Computed values

According to hybrid DFT (HSE06), Ag2CdSiSTe3 (P1) has a formation energy per atom of -0.32 eV atom⁻¹.

At the DFT (PBEsol) level, Cd2 In3 Mg1 Sc6 (C2/m, no. 12) shows a formation energy per atom of -0.39 eV atom⁻¹.

At the TM level, Sr3CaZr4O12 (P-42m) shows a formation energy per atom of -3.40 eV atom⁻¹.

At the SevenNet-l3i5 (machine-learned potential) level, As3 Cu4 Sb1 Sr4 (I4mm, no. 107) shows a formation energy per atom of -0.69 eV atom⁻¹.